Simulation summary

crystal  space group  case  functional  remark  result
monolayer In2Se3 with the α-In2Se3-type structure  -  at -4% biaxial strain, in a form with sixfold metals and the middle anion off-centre, on the polar form's lattice  DFT-LDA  not checked against measurements  relative energy with respect to the polar structure -122.22 meV per 5-atom cell
amorphous GaZnO_x (Ga/Zn = 1/1)  -  Ga atom (with a share of the trapped electrons; neighbours O at 1.87, 1.88 and 2.10 Å; nearest metal Zn at 2.62 Å; 1.49 Å from the defect) at an O vacancy (charge 0; the missing O was bonded to 1 Ga and 2 Zn; nearest metals Ga at 1.5 Å, Zn at 1.6 Å, Zn at 1.8 Å, Zn at 2.9 Å and Zn at 3.8 Å)  LAK ΔSCF on r2SCAN geometries  not checked against measurements; a learned potential made the glass  Ga 2p XPS binding energy shift vs. the mean over Ga atoms in the defect-free film -0.31 eV
rutile tin dioxide  P4_2/mnm  F–Ga complex (F_O–Ga_Sn), charge +1, spin 1/2, about Cs symmetry, nucleus: Sn with 6 O at 2.02 to 2.21 Å, 2.21 Å from the atom with the most spin  HSE06 hybrid DFT  the isotropic part lacks core polarization  principal ¹¹⁹Sn hyperfine coupling constant of smallest magnitude 100 MHz; principal ¹¹⁹Sn hyperfine coupling constant of intermediate magnitude 105 MHz; largest-magnitude principal value of the ¹¹⁹Sn hyperfine tensor 121 MHz
aqueous cleavage of the Si-H bond of Si-H on the dimer of a nine-atom cage cut from Si(100) and capped with H (a cluster model of silicon) by water (helped by NH3)  -  1 M etchant, 3 more waters treated explicitly, associative channel  PBE0-D3(BJ)/SMD//B3LYP-D4  this method missed its lab check  reactant-complex free energy at 25 °C, referenced to the free reactants 29.0 kJ mol⁻¹; relative Gibbs energy of TS1 (Si-O bond forming and H transfer, 25 °C, separated reactants taken as zero) 73.0 kJ mol⁻¹; free energy of the adduct intermediate relative to the isolated reactants at 25 °C 61.6 kJ mol⁻¹; G_rel of TS2 (Si-H scission, 2 H transfers, T = 25 °C, isolated reactants as zero) 97.1 kJ mol⁻¹; free energy of the product complex with respect to the isolated reactants at 25 °C -23.2 kJ mol⁻¹